Calculations on the interstitially C-doped 31° (-5 -3 4)/(-3 2 1) asymmetric GB in theta-phase CuAl2 (site ranked 50 of 95 from the most stable by a learned potential, 0.91 solute atoms per nm²) with DFT-PBEsol (remark: not checked against measurements) yield an E(segregated) − E(most stable site in bulk CuAl2) of 0.27 eV.